Calculated properties

## HgZnSTe [P63mc], As substituting for Te, 1 in 8
MACE-MPA-0+D3(BJ) (machine-learned potential) results
substitution energy: 0.82 eV

## Zr8C5N3 [R-3m], B substituting for C (site 2 of 3), 1 in 10
DFT (r2SCAN) results
substitution energy: 1.03 eV

## Y2Pt3ZnGa4 [C222], Au substituting for Pt (4-fold site), 1 in 9
DFT (PBEsol) results
substitution energy: 0.65 eV

## BaSrPt [F-43m], Al substituting for Pt, 1 in 8
MACE-MPA-0 (machine-learned potential) results
substitution energy: 2.03 eV

## Hg6MgTe7 [Cm, #8], Se_{Te} (site 7 of 7), substitution level 1/21
PET-OMAD-S (machine-learned potential) results
substitution energy: -0.09 eV

## Fe3Si [Fm-3m, #225], Zr_{Fe} (next to 4 Fe and 4 Si), substitution level 1/24
r²SCAN+rVV10 results
substitution energy: 0.90 eV

## tetragonal TiSrO3 [I4/mcm, #140], Ru_{Ti}, substitution level 1/8
r²SCAN+D3(BJ)-ATM results
substitution energy: 7.08 eV

## TiSc2SrO6 [Pmn21, #31], Na_{Sr}, substitution level 1/4
hybrid DFT (HSE06) results
substitution energy: 4.34 eV